We ran DFT (PBEsol) on the (110) ZnRu₂Si surface in P4/mmm (film thickness 8.2 Å) and found that its surface energy is 2.21 J/m2.

When a neutral arsenic interstitial (Asᵢ) in InAlGa₁₀P₁₀As₂ in P1 (24-atom supercell, elemental reference states) is calculated with r2SCAN+D3(BJ)-ATM (remark: doubtful: it includes the strain energy of another functional's geometry), the formation energy is 3.17 eV.

When Na₆SbPS₈ in P4̄ is calculated with MACE-MPA-0 (machine-learned potential), the shear modulus (Hill average) is 4.77 GPa, the Young's modulus (Hill average) is 13.34 GPa, the highest zone-centre vibration of the computed cell is 496.0 cm⁻¹, the energy of mixing from Na3PS4 and Na3SbS4 in the P-421c structure is -0.602 meV/atom, the Poisson's ratio (Hill average) is 0.399 and the longitudinal speed of sound in a polycrystal is 3.400 km/s.

We ran DFT (PBE) on the (001) Sn₄Pt surface in Ccce (film thickness 9.6 Å) and found that its density of states within about 0.2 eV of the Fermi level is 0.638 states/eV per atom.

We ran revPBE on the (112̄0) ordered Ga₀.₅Al₀.₅N surface in P3m1 (film thickness 9.4 Å) and found that its electron affinity is 3.13 eV.

When a neutral missing phosphorus atom (VP) in GaP (Ga-rich environment, 32 atoms per supercell) is calculated with DFT (PBE) (remark: doubtful: it includes the strain energy of another functional's geometry), the formation energy is 2.41 eV.

We ran PBE+D3(BJ) on 2H-WSSe in P6₃mc and found that its mean electron effective mass is 0.47 m_e.

When GaAlAs2 in Cm (under -0.8% of biaxial strain in the (100) plane ({0001} on the underlying hexagonal axes)) is calculated with DFT (PBE), the calculated widest gap near the Fermi level is 0.999 eV and the calculated gap between filled and empty levels is 0.999 eV.

When a substitutional antimony impurity at the germanium site (SbGe) (site 3 of 5) in WGeSi in Cm (20% Sb substitution) is calculated with optB88-vdW, the density of states within about 0.4 eV of the Fermi level is 0.217 states/eV per atom.

When the (100) CdBaPF surface in P4/nmm (film thickness 8.7 Å) is calculated with r2SCAN+D3(BJ), the ionization energy is 3.70 eV.

We ran rVV10 on the (100) AlGa₂Sb₃ surface in Imm2 (film thickness 4.3 Å) (remark: doubtful: it includes the strain energy of another functional's geometry) and found that its surface energy is 0.53 J/m2.

When the (100) WTiO₅ surface in Pmn2₁ (film thickness 9.5 Å) is calculated with DFT (r2SCAN), the calculated band gap is 1.52 eV.